[r2SCAN] Ba3Pd7Au2 [#166]: unscreened plasma energy of free electrons = 1.70 eV, lowest plasmon = 22.67 eV, sunlight absorbed by an opaque piece = 48 %, daylight through a 10 nm film = 25 %, width of hyperbolic range = 0.00 eV, mean interband ε2 from 800 to 2500 nm = 23